{"compound": "SiHCl3 adsorbed on Rh(111)", "method": "r2SCAN+rVV10//rev-vdW-DF2", "remark": "the same calculation in rev-vdW-DF2 missed its lab check on binding energies; some starts fell apart, so it may be short-lived; the slab's lower magnetic state isn't used", "harmonic free energy of adsorption at 10 Pa (200 °C) [eV]": 0.41, "harmonic free energy of adsorption at 10 Pa (300 °C) [eV]": 0.64, "harmonic free energy of adsorption at 10 Pa (400 °C) [eV]": 0.87}
{"compound": "CHCCHCHCHO adsorbed on the Mo (110) facet", "method": "r2SCAN+rVV10//rev-vdW-DF2", "remark": "the same calculation in rev-vdW-DF2 missed its lab check on binding energies", "harmonic free energy of adsorption at 10 Pa (200 °C) [eV]": -5.23, "harmonic free energy of adsorption at 10 Pa (300 °C) [eV]": -4.90, "harmonic free energy of adsorption at 10 Pa (400 °C) [eV]": -4.56}
{"compound": "C2H4 adsorbed on the Ru (10-11) facet", "method": "rev-vdW-DF2", "remark": "this method missed its lab check on binding energies", "harmonic free energy of adsorption at 10 Pa (200 °C) [eV]": -0.45, "harmonic free energy of adsorption at 10 Pa (300 °C) [eV]": -0.19, "harmonic free energy of adsorption at 10 Pa (400 °C) [eV]": 0.06}
{"compound": "adsorbed SiH2Br2 on Si–Ti-terminated C54-TiSi2(131) (lattice constants ordered a < b < c)", "method": "optB88-vdW//rev-vdW-DF2", "remark": "the same calculation in rev-vdW-DF2 missed its lab check on binding energies; an adsorbate has partly split; some starts fell apart, so it may be short-lived", "harmonic free energy of adsorption at 10 Pa (200 °C) [eV]": -0.73, "harmonic free energy of adsorption at 10 Pa (300 °C) [eV]": -0.47, "harmonic free energy of adsorption at 10 Pa (400 °C) [eV]": -0.22}